Calculated properties

crystal & symmetry & case & functional & remark & result \\
\hline
AlHMe2 adsorbed on amorphous SiO2 with 4.1 OH per nm² & - & coverage 0.69 per nm², intact & rev-vdW-DF2//r²SCAN+rVV10 & the same calculation in r2SCAN+rVV10 missed its lab check; one small patch, and a learned potential made the glass; counts from the monomer, though the vapour can be largely dimers; the surface is metastable, as it has a lower form; at best metastable, as a reacted form is lower in r2SCAN+rVV10 & adsorption energy, defined as E(adsorbate/surface) − E(surface) − E(free adsorbate) -1.18 eV \\
Zr single atom + V_S(top) in free-standing 1H-MoS$_2$ monolayer & - & at the transition state for passing through & r²SCAN+rVV10 & - & height above the mid-plane of the sheet -2.02 Å; Bader charge on the Zr atom 1.66 e; Hirshfeld spin population of Zr, N↑ − N↓ 0.01 μ_B; spin moment of the whole cell (N↑ − N↓) 0 μ_B; nearest-neighbour Zr–S distance 2.33 Å; nearest-neighbour Zr–Mo distance 2.65 Å \\
gaseous NMe2⁺ & - & triplet, cation of: dimethylaminyl radical & B2GP-PLYP-D3(BJ)//ωB97X-D3(BJ) & a ground state's spin is unsure; the ion is taken intact, though it has a lower isomer & singlet–triplet splitting ΔE$_{ST}$ (singlet minus triplet, no ZPE) 0.16 eV \\
InGaZnO$_4$ (indium gallium zinc oxide) & P2/m & S at the O position, Ga and Zn ordered in rows, charge +3, spin 1/2, on the O site with 3 In and 1 Zn at a mean 2.12 Å, about C1 symmetry, nucleus: S with 1 O at 1.63 Å, 1 Zn at 2.37 Å and 1 In at 2.49 Å, part of the defect and with the most spin & HSE06 & this charge is never the stable one; the isotropic part lacks core polarization & ³³S hfcc a$_{iso}$ 77.4 MHz; ³³S axial hyperfine coupling constant b (where A∥ = a + 2b) 54.8 MHz \\
wurtzite-type Al$_{0.75}$Sc$_{0.25}$N containing Si at 6.25% of cation sites and charge-balancing cation vacancies at 2.08% of cation sites & - & stress-free, one quasi-random Al32Sc12Si3N48 cell, single domain & LDA & not checked against measurements & piezoelectric stress coefficient e$_{33}$ 2.47 C/m2; piezoelectric stress coefficient e$_{31}$ -0.64 C/m2; piezoelectric stress coefficient e$_{15}$ -0.30 C/m2; e31,f piezoelectric coefficient of a substrate-clamped film -2.02 C/m2 \\
diamond cubic Si & Fd-3m & Ge on Si's site next to Se on Si's site, charge 0, atom: Si with 3 Si at 2.33 to 2.34 Å and 1 Se at 2.49 Å, 2.5 Å from the defect & PBEsol ΔSCF on r²SCAN geometries & such values missed their lab check; one k-point can split like atoms by about 0.3 eV; the frozen core may make Si's shifts 10 to 20% too large & ΔE$_B$(Si 2p) relative to the perfect crystal 0.29 eV \\
wet-etch step in which HF in water breaks the Si(OH)F-Si bond on a Si(100)-like edge of the H-capped Si10 cage & - & 3 further explicit waters, etchant at 1 mol/L, associative path & r²SCAN-D4/SMD//B3LYP-D4 & this method missed its lab check; the change with temperature is unreliable & log10 of the per-bond transition state theory rate in s⁻¹ at 80 °C in 1 M etchant 3.5 \\
Al(Me-amd)(CH$_3$)(ads) → Al(CH$_3$)(ads) + Me-amd(ads) on IrAl(110) (Al/Ir-terminated) & - & Me-amd: N,N'-dimethylacetamidinate & harmonic transition-state theory on RPBE//rev-vdW-DF2 & the saddle has no imaginary mode on a rigid slab & 200 °C forward rate constant, log10(k/s⁻¹) 6.5; 300 °C forward rate constant, log10(k/s⁻¹) 7.3; 400 °C forward rate constant, log10(k/s⁻¹) 7.9; log10 of the reverse reaction rate per site in s⁻¹ at unit coverages and 300 °C 7.8 \\
monoclinic Hf$_{0.5}$Zr$_{0.5}$O$_2$ (P21/c) alloyed with Gd and Ta at 12.5% and 12.5% of the metal sites, respectively & - & stress-free, one quasi-random Hf12Zr12Gd4Ta4O64 cell & PBEsol & not checked against measurements & energy above the polar orthorhombic phase (Pca2_1) -34.9 meV per formula unit \\
the reaction CH2CHO* → CH2CO* + H* on Cu(111) & - & - & r²SCAN+rVV10//rev-vdW-DF2 & not checked against measurements & reaction energy at infinite separation of the adsorbed species 0.86 eV \\
the aqueous equilibrium [Au(NH3)(H2O)3]³⁺ ⇌ [Au(NH3)(OH)(H2O)2]²⁺ + H⁺ & - & - & r²SCAN-D4/SMD//B3LYP-D4 with 12 explicit outer waters & the same calculation in ωB97M-V/SMD missed its lab check; the method's mean absolute error on like measurements is 2.6 log units & pKa value at 25 °C -2.2 \\
polar orthorhombic HfO$_2$ (space group 29) with cation-site La at 6.25% and compensating O vacancies on 1.56% of the O sublattice & - & (111) film at +2% biaxial strain, one quasi-random Hf30La2O63 cell & LDA & not checked against measurements & a 5.251 Å; b-axis length 5.045 Å; c 5.075 Å \\
monoclinic HfO2 & P21/c & Sr on Hf's site, net spin 2 μB at charge +2 and 1 μB at charge +1, in a metastable form at charge +1 & HSE06 & such values missed their lab check & accepting-mode phonon energy ħΩ for charge state +2, along the +2/+1 configuration coordinate 30 meV; structural relaxation energy of the q = +1 state from the atomic positions of the q = +2 state 1.52 eV; dimensionless Huang–Rhys coupling constant S for the defect relaxing in charge state +1 from its charge +2 geometry 41; accepting-mode phonon energy ħΩ for charge state +1, along the +2/+1 configuration coordinate 33 meV; luminescence band width at 0 K for capture of an electron by the defect with charge +2 0.62 eV \\
wz-GaN & - & stress-free, single domain & r²SCAN & not checked against measurements & piezoelectric stress coefficient e$_{33}$ 0.73 C/m2; piezoelectric stress coefficient e$_{31}$ -0.41 C/m2; piezoelectric stress coefficient e$_{15}$ -0.28 C/m2; e31,f piezoelectric coefficient of a substrate-clamped film -0.58 C/m2 \\
a single Cu adatom on Ta(110) with Sb in a quarter of its top layer & - & - & transition-state theory on r²SCAN+rVV10 & not checked against measurements; probably depends on the cell's size; the added element's arrangement is assumed & adatom hop rate per path along the easy diffusion direction at 25 °C 87 s⁻¹; adatom hop rate per path along the easy diffusion direction at 100 °C 11000 s⁻¹; adatom hop rate per path along the easy diffusion direction at 250 °C 2.5e+06 s⁻¹; adatom hop rate per path along the easy diffusion direction at 400 °C 5.3e+07 s⁻¹ \\
GaP (gallium monophosphide) & - & pair made of a P vacancy and Si at the Ga position, in its lowest form at each charge & HSE06 & it may have changed its form; not checked against measurements & formation energy relative to the unstrained crystal at -2% biaxial strain in the (001) plane, most stable orientation, defect charge 0 -560 meV \\